{"compound": "near-interface O vacancy with 2 N substituted for 2 O beside it, for amorphous HfO2 on amorphous In3GaZn2O8", "system": "0.5 Å into the a-In3GaZn2O8 from interface 1", "method": "DFT (r2SCAN)", "remark": "one site in one model; the glass itself may hold the carrier; the defect moves or rebonds away from this site; includes a wider rearrangement of the stack; the same calculation in HSE06 missed its lab check", "transition level above valence band of amorphous In3GaZn2O8 (+3/0) [eV]": 1.09}
{"compound": "an O vacancy near the interface of amorphous Al2O3 on amorphous In3GaZn2O8", "system": "0.6 Å into the amorphous In3GaZn2O8 from interface 2, at a site bonded to 1 Al + 1 Ga + 1 In", "method": "DFT (r2SCAN)", "remark": "one site in one model; one charge is only metastable; the glass itself may hold the carrier; not converged with the cell's size; a lower structure may be missing; the same calculation in HSE06 missed its lab check", "transition level above valence band of amorphous In3GaZn2O8 (+2/+1) [eV]": 1.79, "transition level above valence band of amorphous In3GaZn2O8 (+2/0) [eV]": 1.60}